formula, symmetry, system, functional, remark, result, experimental value
trigonal Ge2 Sb1 Ta1, "P3m1, no. 156", -, MACE-MPA-0 (machine-learned potential), doubtful: it includes the strain energy of another functional's geometry, formation energy per atom 0.3 eV/atom, -
trigonal ordered WSe₁.₅Te₀.₅, "P3m1, no. 156", P = 8 GPa, mBJ, -, conduction-band effective mass 0.42 mₑ, -
Na3AlP2, C2/c, "-4.5% biaxial strain in the (001) plane, other dimensions held", HSE06@PBE, -, calculated VBM–CBM gap 2.3 eV, -
trigonal C1 Hf1 N1 Nb1, "P3m1, no. 156", -, PBE, -, lowest ω_opt(Γ) (< 0 if imaginary) 157.8 cm⁻¹, -
hexagonal B1 Na1 Ni3, "P6/mmm, no. 191", -, PBE, -, formation energy per atom 0.0 eV/atom, -
trigonal Ge2 O5 Y2, "P-3m1, no. 164", -, rev-vdW-DF2, -, average volume per atom 15 Å3/atom, -
RbAgS, P4/nmm, -, PET-MAD-S 1.6 (machine-learned potential), -, bulk modulus B0 29 GPa, -
trigonal Ge2 O5 Sc2, "P-3m1, no. 164", -, r2SCAN, doubtful: it includes the strain energy of another functional's geometry, formation energy per atom -2.3 eV/atom, -
CrH2, Fm-3m, -, PBE, not the ground state; doubtful, DOS near EF (about ±0.2 eV) 0.565 states/eV per atom, -
rhombohedral Co1 Ge4 Ni3, "R3, no. 146", -, PBE, -, formation energy per atom -0.2 eV/atom, -
rhombohedral Ni3 Pd4, "R-3m, no. 166", magnetic ordering: ferromagnetic, r2SCAN, -, magnetic moment per atom 0.6 μ_B/atom, -
L12 Ni₃Ge, "Pm-3m, no. 221", P = 6 GPa, PBEsol, -, average volume per atom 11 Å3/atom, -
tetragonal ordered Mg₀.₅Zn₀.₅O, "P-4m2, no. 115", under biaxial strain of +1% in the (001) plane, SCAN, -, average volume per atom 12 Å3/atom, -
rhombohedral Ga1 In1 O3, "R-3, no. 148", under biaxial strain of +0.5% in the (0001) plane, r2SCAN, -, ε⊥ (normal to the (0001) plane) -0.436 %, -
rhombohedral Bi1 Sb1, "R3m, no. 160", -, PBE, -, average volume per atom 35 Å3/atom, -
tetragonal Au2 Mn1, "I4/mmm, no. 139", under biaxial strain of +1.5% in the (001) plane, PBE, -, magnetic moment per atom 1.3 μ_B/atom, "unstrained Au2 Mn1 (I4/mmm): saturation moment per atom = 1.16 μB (in a saturating field, field-induced ferromagnetic state, above 20 kOe)"